DFT results

Formula  Symmetry  Case  Theory  Remark  Result
Ir16ZnSr7O48  P31m  (0001) slab  r2SCAN  -  surface energy 0.63 J/m2
AgLu2LiO4  P2/m  (0 0 1) slab  r2SCAN+rVV10  -  ionization energy 4.12 eV
Ni9As8  Fm-3m  (210) surface, no spin  PBEsol  perhaps lowered by a distortion  surface energy 1.06 J/m2
NbTaC  P3m1  (0001) slab  r2SCAN  -  surface energy 2.88 J/m2
MoRbSbO6  Ima2  (1 1 2) slab  r2SCAN  -  surface energy 0.85 J/m2
BeSr2Sb2  I-42d  (1 0 1) slab  r2SCAN+rVV10  -  surface energy 0.75 J/m2
HfPt2Ce8O20  C2  -  r2SCAN+U  -  volumetric mass density 8.13 g/cm^3; decomposition energy (negative if stable) 51 meV per atom
PtNi3Ge4  Pm  (1 1 -1) slab, non-spin-polarized  r2SCAN  -  surface energy 1.31 J/m2